First-principles data

BeCdSi2P4 [I-4] was studied in PET-OMAD-S (machine-learned potential), where its ΔH$_f$ equals -0.27 eV atom⁻¹. monoclinic SrMgTi$_2$SnO$_8$ [Cm] was studied in MACE-MPA-0 (machine-learned potential), where its ΔH$_f$ equals -2.79 eV atom⁻¹. orthorhombic Ag$_2$GeSeTe$_2$ [Cmc2$_1$] was studied in r2SCAN+D3(BJ), where its ΔH$_f$ equals -0.09 eV atom⁻¹. cubic Y$_2$GaAg [Fm$\bar{3}$m] was studied in DFT-r2SCAN, where its ΔH$_f$ equals -0.54 eV atom⁻¹.